DFT results

amorphous oxide with a metal composition of In:Ga:Zn = 1:4:1, H atom (neighbours Ga at 1.56 Å (which has 3 O); nearest O at 2.40 and 2.61 Å) at interstitial H (charge -1; as H on metal; nearest metals Ga at 1.6 Å, Ga at 2.5 Å, In at 2.7 Å, Ga at 2.9 Å and Ga at 3.4 Å) / LAK on r²SCAN geometries (remark: such values missed their lab check, which had only other elements; a learned potential made the glass; usually not the lowest form at this charge) / ²H QCC (C_Q) 0.083 MHz / ηQ 0.07
InGaZnO4 in the amorphous state, H atom (neighbours Zn at 1.63 Å (which has 3 O), In at 2.09 Å (5 O), In at 2.44 Å (5 O); nearest O at 2.63 and 2.75 Å) at an O vacancy holding one H (charge +1; as H on metal; the missing O was bonded to 3 In and 1 Zn; nearest metals Zn at 1.8 Å, In at 2.2 Å, In at 2.3 Å, In at 2.5 Å and Zn at 3.0 Å) / LAK on r²SCAN geometries (remark: such values missed their lab check, which had only other elements; a learned potential made the glass) / ²H QCC (C_Q) 0.054 MHz / ηQ 0.43
amorphous In-Ga-Zn oxide (In:Ga:Zn = 4:2:3), H atom (neighbours In at 1.85 Å (which has 5 O), In at 2.23 Å (5 O); nearest O at 2.62 and 2.67 Å) at an O vacancy holding two H (charge 0; as two H on metals; the missing O was bonded to 4 In; nearest metals In at 2.1 Å, In at 2.2 Å, In at 2.6 Å, In at 2.6 Å and In at 3.3 Å) / HSE06 on r²SCAN geometries (remark: such values missed their lab check, which had only other elements; a learned potential made the glass) / ²H QCC (C_Q) 0.036 MHz / ηQ 0.19
amorphous oxide with a metal composition of In:Ga:Zn = 10:1:1, H atom (neighbours In at 1.77 Å (which has 3 O), In at 2.04 Å (5 O); nearest O at 2.48 and 2.78 Å) at an O vacancy holding two H (charge +2; as one H on metal and a hydroxyl; the missing O was bonded to 3 In; nearest metals In at 1.8 Å, In at 2.3 Å, In at 2.3 Å, In at 3.2 Å and In at 3.6 Å) / r2SCAN meta-GGA (remark: such values missed their lab check, which had only other elements; a learned potential made the glass) / ²H QCC (C_Q) 0.067 MHz / ηQ 0.32
amorphous oxide with a metal composition of In:Ga:Zn = 1:3:2, H atom (neighbours Zn at 1.61 Å (which has 3 O), In at 2.06 Å (4 O); nearest O at 2.35 and 2.45 Å) at interstitial H (charge -1; as H on metal; nearest metals Zn at 1.6 Å, In at 2.1 Å, Ga at 2.4 Å, Ga at 3.1 Å and Ga at 3.2 Å) / HSE06 on r²SCAN geometries (remark: such values missed their lab check, which had only other elements; a learned potential made the glass; usually not the lowest form at this charge; includes a lasting rearrangement of the glass) / ²H QCC (C_Q) 0.059 MHz / ηQ 0.53
amorphous InGaO_x (In/Ga = 3/1), H atom (of a hydroxyl; nearest O at 0.979 and 1.91 Å; its O has In at 2.17 Å (which has 6 O), Ga at 2.17 Å (6 O), In at 2.34 Å (5 O)) at an O vacancy holding two H (charge +2; as one H on metal and a hydroxyl; the missing O was bonded to 3 In; nearest metals In at 1.8 Å, In at 2.2 Å, In at 2.3 Å, In at 3.7 Å and In at 3.7 Å) / r2SCAN meta-GGA (remark: such values missed their lab check, which had only other elements; a learned potential made the glass) / ²H QCC (C_Q) 0.257 MHz / ηQ 0.03
amorphous In-Ga-Zn oxide (In:Ga:Zn = 2:1:2), H atom (of a hydroxyl; nearest O at 0.991 and 1.72 Å; its O has Ga at 1.96 Å (which has 5 O), In at 2.25 Å (6 O), In at 2.43 Å (5 O)) at interstitial H (charge -1; as a hydroxyl; nearest metals Ga at 2.3 Å, In at 2.4 Å, In at 2.6 Å, Zn at 2.7 Å and In at 2.9 Å) / HSE06 on r²SCAN geometries (remark: such values missed their lab check, which had only other elements; a learned potential made the glass; metals trap two of the electrons, and in HSE06 such forms are almost never as stable as charge +1) / ²H QCC (C_Q) 0.212 MHz / ηQ 0.11
amorphous InZnO_x (In/Zn = 1/2), H atom (of a hydroxyl; nearest O at 1.010 and 1.58 Å; its O has Zn at 2.02 Å (which has 4 O), In at 2.16 Å (5 O), In at 2.34 Å (6 O)) at interstitial H (charge +1; as a hydroxyl; nearest metals Zn at 2.4 Å, Zn at 2.6 Å, Zn at 2.6 Å, In at 2.7 Å and In at 2.8 Å) / LAK on r²SCAN geometries (remark: such values missed their lab check, which had only other elements; a learned potential made the glass) / ²H QCC (C_Q) 0.167 MHz / ηQ 0.08
amorphous In-Ga-Zn oxide (In:Ga:Zn = 2:1:1), H atom (of a hydroxyl; nearest O at 0.969 and 2.32 Å; its O has Zn at 2.03 Å (which has 4 O), In at 2.21 Å (5 O), In at 2.38 Å (7 O)) at an O vacancy holding two H (charge +2; as one H on metal and a hydroxyl; the missing O was bonded to 3 In and 1 Zn; nearest metals Zn at 1.8 Å, In at 2.1 Å, In at 2.4 Å, In at 2.4 Å and Ga at 3.8 Å) / HSE06 on r²SCAN geometries (remark: such values missed their lab check, which had only other elements; a learned potential made the glass) / ²H QCC (C_Q) 0.292 MHz / ηQ 0.03
amorphous GaZnO_x (Ga/Zn = 1/2), H atom (neighbours Zn at 1.83 Å (which has 3 O), Ga at 1.85 Å (4 O), Zn at 1.87 Å (3 O); nearest O at 2.40 and 2.70 Å) at an O vacancy holding two H (charge +2; as one H on metal and a hydroxyl; the missing O was bonded to 1 Ga and 3 Zn; nearest metals Ga at 1.9 Å, Zn at 1.9 Å, Zn at 2.1 Å, Zn at 2.8 Å and Zn at 3.3 Å) / LAK on r²SCAN geometries (remark: such values missed their lab check, which had only other elements; a learned potential made the glass) / ²H QCC (C_Q) 0.031 MHz / ηQ 0.82
amorphous oxide with a metal composition of In:Ga:Zn = 5:1:3, H atom (of a hydroxyl; nearest O at 1.003 and 1.64 Å; its O has In at 2.16 Å (which has 6 O), In at 2.17 Å (6 O), In at 2.38 Å (5 O)) at interstitial H (charge +1; as a hydroxyl; nearest metals Zn at 2.4 Å, In at 2.7 Å, In at 2.9 Å, In at 2.9 Å and In at 2.9 Å) / LAK on r²SCAN geometries (remark: such values missed their lab check, which had only other elements; a learned potential made the glass; includes a lasting rearrangement of the glass) / ²H QCC (C_Q) 0.183 MHz / ηQ 0.03
amorphous In-Ga oxide (In:Ga = 1:1), H atom (neighbours Ga at 1.68 Å (which has 4 O); nearest O at 2.47 and 2.66 Å) at an O vacancy holding two H (charge 0; as two H on metals; the missing O was bonded to 1 In and 2 Ga; nearest metals Ga at 1.8 Å, In at 2.1 Å, Ga at 2.9 Å, Ga at 3.0 Å and Ga at 3.3 Å) / LAK on r²SCAN geometries (remark: such values missed their lab check, which had only other elements; a learned potential made the glass; includes a lasting rearrangement of the glass) / ²H QCC (C_Q) 0.049 MHz / ηQ 0.21
amorphous In-Ga-Zn oxide (In:Ga:Zn = 3:2:1), H atom (neighbours Ga at 1.59 Å (which has 3 O), Zn at 1.94 Å (4 O); nearest O at 2.63 and 2.74 Å; H at 2.24 Å) at an O vacancy holding two H (charge 0; as two H on metals; the missing O was bonded to 2 In, 1 Ga and 1 Zn; nearest metals Zn at 1.9 Å, Ga at 2.1 Å, In at 2.5 Å, In at 3.1 Å and In at 3.6 Å) / HSE06 on r²SCAN geometries (remark: such values missed their lab check, which had only other elements; a learned potential made the glass) / ²H QCC (C_Q) 0.080 MHz / ηQ 0.13
amorphous GaZnO_x (Ga/Zn = 5/1), H atom (neighbours Ga at 1.68 Å (which has 4 O), Zn at 1.79 Å (3 O); nearest O at 2.45 and 2.63 Å; H at 2.29 Å) at an O vacancy holding two H (charge 0; as two H on metals; the missing O was bonded to 2 Ga and 2 Zn; nearest metals Zn at 1.8 Å, Ga at 2.0 Å, Ga at 2.1 Å, Zn at 2.3 Å and Ga at 3.3 Å) / LAK on r²SCAN geometries (remark: such values missed their lab check, which had only other elements; a learned potential made the glass) / ²H QCC (C_Q) 0.074 MHz / ηQ 0.11
amorphous oxide with a metal composition of In:Ga:Zn = 2:2:1, H atom (of a hydroxyl; nearest O at 0.980 and 1.79 Å; its O has In at 2.15 Å (which has 5 O), In at 2.22 Å (7 O)) at interstitial H (charge -1; as a hydroxyl; nearest metals Zn at 2.4 Å, In at 2.7 Å, In at 2.8 Å, Ga at 2.9 Å and In at 3.1 Å) / LAK on r²SCAN geometries (remark: such values missed their lab check, which had only other elements; a learned potential made the glass; metals trap two of the electrons, and in HSE06 such forms are almost never as stable as charge +1) / ²H QCC (C_Q) 0.241 MHz / ηQ 0.04
amorphous In-Ga-Zn oxide (In:Ga:Zn = 3:1:2), H atom (neighbours In at 1.74 Å (which has 4 O); nearest O at 2.37 and 2.60 Å) at interstitial H (charge -1; as H on metal; nearest metals In at 1.7 Å, Zn at 2.4 Å, Zn at 2.4 Å, Zn at 2.5 Å and In at 2.8 Å) / r2SCAN meta-GGA (remark: such values missed their lab check, which had only other elements; a learned potential made the glass; usually not the lowest form at this charge) / ²H QCC (C_Q) 0.058 MHz / ηQ 0.10
amorphous GaZnO_x (Ga/Zn = 1/1), H atom (neighbours Ga at 1.56 Å (which has 3 O); nearest O at 2.53 and 2.62 Å) at interstitial H (charge -1; as H on metal; nearest metals Ga at 1.6 Å, Zn at 2.4 Å, Ga at 3.0 Å, Ga at 3.2 Å and Zn at 3.3 Å) / LAK on r²SCAN geometries (remark: such values missed their lab check, which had only other elements; a learned potential made the glass; usually not the lowest form at this charge) / ²H QCC (C_Q) 0.074 MHz / ηQ 0.08
amorphous In-Ga-Zn oxide (In:Ga:Zn = 4:1:1), H atom (neighbours In at 1.87 Å (which has 4 O), Zn at 2.18 Å (3 O), In at 2.30 Å (5 O); nearest O at 2.73 and 2.73 Å) at an O vacancy holding one H (charge +1; as H on metal; the missing O was bonded to 3 In and 1 Zn; nearest metals In at 2.0 Å, In at 2.2 Å, Zn at 2.3 Å, In at 2.4 Å and Zn at 3.2 Å) / LAK on r²SCAN geometries (remark: such values missed their lab check, which had only other elements; a learned potential made the glass) / ²H QCC (C_Q) 0.037 MHz / ηQ 0.35
amorphous oxide with a metal composition of In:Ga:Zn = 2:3:1, H atom (of a hydroxyl; nearest O at 1.004 and 1.64 Å; its O has Ga at 1.90 Å (which has 4 O), In at 2.12 Å (6 O)) at interstitial H (charge -1; as a hydroxyl; nearest metals Ga at 2.5 Å, In at 2.5 Å, Ga at 2.6 Å, Ga at 3.0 Å and Ga at 3.0 Å) / LAK on r²SCAN geometries (remark: such values missed their lab check, which had only other elements; a learned potential made the glass; it may ionize in a larger cell; metals trap two of the electrons, and in HSE06 such forms are almost never as stable as charge +1) / ²H QCC (C_Q) 0.177 MHz / ηQ 0.09
amorphous InZnO_x (In/Zn = 1/1), H atom (neighbours Zn at 1.79 Å (which has 3 O), In at 1.98 Å (5 O), In at 2.02 Å (5 O); nearest O at 2.46 and 2.47 Å; H at 2.19 Å) at an O vacancy holding two H (charge 0; as two H on metals; the missing O was bonded to 3 In and 1 Zn; nearest metals Zn at 1.9 Å, In at 2.1 Å, In at 2.2 Å, In at 2.7 Å and Zn at 3.2 Å) / HSE06 on r²SCAN geometries (remark: such values missed their lab check, which had only other elements; a learned potential made the glass; the sign means little, as η is near 1) / ²H QCC (C_Q) 0.041 MHz / ηQ 0.93
amorphous oxide with a metal composition of In:Ga:Zn = 3:1:1, H atom (of a hydroxyl; nearest O at 0.972 and 2.22 Å; its O has In at 2.24 Å (which has 5 O), In at 2.33 Å (6 O), In at 2.37 Å (6 O), Zn at 2.49 Å (5 O)) at interstitial H (charge +1; as a hydroxyl; nearest metals Zn at 2.5 Å, In at 2.7 Å, Zn at 2.7 Å, In at 2.8 Å and Zn at 2.8 Å) / HSE06 on r²SCAN geometries (remark: such values missed their lab check, which had only other elements; a learned potential made the glass) / ²H QCC (C_Q) 0.279 MHz / ηQ 0.03
amorphous In-Ga-Zn oxide (In:Ga:Zn = 1:1:2), H atom (of a hydroxyl; nearest O at 0.978 and 2.27 Å; its O has Ga at 1.90 Å (which has 4 O), Zn at 2.07 Å (5 O)) at interstitial H (charge +1; as a hydroxyl; nearest metals Ga at 2.4 Å, Zn at 2.6 Å, Zn at 2.8 Å, Ga at 2.8 Å and In at 3.0 Å) / r2SCAN meta-GGA (remark: such values missed their lab check, which had only other elements; a learned potential made the glass) / ²H QCC (C_Q) 0.261 MHz / ηQ 0.04
Ga2O3 in the amorphous state, H atom (neighbours Ga at 1.56 Å (which has 3 O), Ga at 1.65 Å (4 O); nearest O at 2.21 and 2.24 Å; H at 2.15 Å) at an O vacancy holding two H (charge 0; as two H on metals; the missing O was bonded to 3 Ga; nearest metals Ga at 1.7 Å, Ga at 1.9 Å, Ga at 2.1 Å, Ga at 2.9 Å and Ga at 3.2 Å) / r2SCAN meta-GGA (remark: such values missed their lab check, which had only other elements; a learned potential made the glass) / ²H QCC (C_Q) 0.106 MHz / ηQ 0.33
amorphous oxide with a metal composition of In:Ga:Zn = 1:1:4, H atom (of a hydroxyl; nearest O at 0.977 and 2.07 Å; its O has Zn at 2.16 Å (which has 5 O), In at 2.20 Å (6 O), In at 2.26 Å (6 O)) at interstitial H (charge +1; as a hydroxyl; nearest metals Zn at 2.5 Å, Zn at 2.5 Å, In at 2.6 Å, Zn at 2.7 Å and In at 2.7 Å) / HSE06 on r²SCAN geometries (remark: such values missed their lab check, which had only other elements; a learned potential made the glass; includes a lasting rearrangement of the glass) / ²H QCC (C_Q) 0.263 MHz / ηQ 0.02